First-principles data

Calculations on the H interstitial (H_i) in 1T-PtS2 in #164 (Δμ at the growth limit of lowest defect ΔHf) with r²SCAN+rVV10 with HSE06 band edges (remark: further charges may be stable) yield a formation energy with Fermi level at valence band top (charge +1) of 0.85 eV, a formation energy with Fermi level at valence band top (charge 0) of 1.75 eV and a formation energy with Fermi level at valence band top (charge -1) of 2.52 eV.
Calculations on a H interstitial (H_i) in Na2Li(NH2)3 in #84 (in equilibrium with the host's decomposition products) with r²SCAN with HSE06 band edges yield a formation energy with Fermi level in mid gap of -0.13 eV.
Calculations on Au in dilute solid solution in SrPtIn in #62 with r²SCAN (remark: it replaces Pt) yield a heat of solution at saturation of 0.00 eV and a change of volume of 4.9 Å³ per solute atom.
With r²SCAN+rVV10 with HSE06 band edges, we obtain for a vacancy on the O sublattice (V_O) in TmOI in #129 (remark: further charges may be stable) an emission width at 300 K (hole capture at charge 0) of 0.46 eV.
Calculations on the (111) surface of spinel Y2CdS4 in Fd-3m (ending in half a plane of Y over Cd, from the bulk band edges) with HSE yield an ionization energy of 5.3 eV.
With r²SCAN with HSE06 band edges, we obtain for O on F's site in elpasolite Cs2NaScF6 in Fm-3m (in the growth that favours it most) a formation energy with Fermi level in mid gap of 1.42 eV.
With r²SCAN+rVV10, we obtain for ordered BaSe0.8S0.2(001) surface in #71 (half a plane of BaSe termination above BaSe, BaSe and BaS and, on the other side, half a plane of BaSe termination above BaSe and BaS) a mean surface energy of 0.65 J/m², a filled surface states above valence top of 0.22 eV and a mean tensile surface stress averaged over directions of 0.4 N/m.
Calculations on a defect pair of a Si atom occupying a Zr lattice site and a Ti atom occupying a Zr lattice site (Si_Zr–Ti_Zr) in monoclinic ZrO2 with HSE (remark: some electrons of Si_Zr–Ti_Zr(-3) may be the host's own; some electrons of Si_Zr(-2) may be the host's own) yield a binding energy (positive if they attract) (Si_Zr(-2) + Ti_Zr(-1) → Si_Zr–Ti_Zr(-3)) of -0.06 eV.
With r²SCAN, we obtain for a configurationally random alloy of Ta2.25Nb0.75Sn in #223 a mixing energy of -0.1 meV/atom, an interaction parameter of -0.001 eV per shared site, a net spin moment of 0.00 μB/atom, a density of 13.31 g/cm³ and a volume above Vegard's law of 0.0 %.
Calculations on Tb substituting for Pb in tetragonal O3PbTi in P4mm with r²SCAN with HSE06 band edges (remark: further charges may be stable) yield a unpaired electrons outside 4f shells (charge +1) of 0.00 and a unpaired electrons outside 4f shells (charge 0) of 1.
With r²SCAN, we obtain for MgZnSnF6(10-10) surface in #149 (half a plane of SnF2 termination above Mg, from the bulk band edges) an ionization energy of 6.3 eV.
With r²SCAN with HSE06 band edges, we obtain for a Ge atom occupying a Si lattice site (Ge_Si) in Ru2HfSi in #225 (Δμ at the growth limit of lowest defect ΔHf) a formation energy with Fermi level in mid gap of -0.06 eV.
Calculations on a vacancy on the Cu sublattice (V_Cu) in chalcopyrite CuGaSe2 (Δμ at the growth limit of lowest defect ΔHf) with r²SCAN with HSE06 band edges yield a formation energy with Fermi level at valence band top (charge 0) of 0.33 eV and a formation energy with Fermi level at valence band top (charge -1) of 0.38 eV.
Calculations on migration of the Na interstitial in orthorhombic YF3 in #62 (+1 charge state) with HSE yield a migration barrier (along [0 1 0]) of 1.18 eV.
Calculations on a Zr atom occupying an In lattice site (Zr_In) in ZnInGaO4 in #160 (Δμ at the growth limit of lowest defect ΔHf) with r²SCAN with HSE06 band edges (remark: further charges may be stable) yield a formation energy with Fermi level in mid gap of -0.82 eV.
Calculations on a Sn atom occupying an In lattice site (Sn_In) in double perovskite Sr2InTaO6 with DD-RSH-CAM yield a transition level above valence band (+1/-1) of 5.54 eV and a transition level below conduction band (+1/-1) of 1.70 eV.